First-principles data

According to DD-RSH-CAM, a Sn self-interstitial (Sn_i) in In4 O12 Sn3 (P1, #1) (remark: further charges may be stable) has an E(4+/3+) - E_VBM of 3.62 eV, an E_CBM - E(4+/3+) of 0.14 eV, an E(3+/2+) - E_VBM of 3.68 eV, an E_CBM - E(3+/2+) of 0.08 eV, an E(2+/1+) - E_VBM of 3.72 eV and an E_CBM - E(2+/1+) of 0.04 eV.

At the HSE level, a pair made of Hf-site Sr and Hf-site Al (Sr_Hf–Al_Hf) in o-HfO2 (Pca2_1, #29) (remark: the host may rearrange around Al_Hf–Sr_Hf(-1)) shows an E(1−/3−) - E_VBM of 1.87 eV and an E_CBM - E(1−/3−) of 4.21 eV.

According to r2SCAN with HSE06 band edges, interstitial H in AlN (Fm-3m) has an E(1+/1−) - E_VBM of 4.12 eV and an E_CBM - E(1+/1−) of 1.93 eV.

According to r2SCAN with HSE06 band edges, Ge-site Na (Na_Ge) in zinc-blende GeSi (remark: further charges may be stable) has an E(0/1−) - E_VBM of 0.03 eV, an E_CBM - E(0/1−) of 1.07 eV, an E(1−/2−) - E_VBM of 0.73 eV and an E_CBM - E(1−/2−) of 0.37 eV.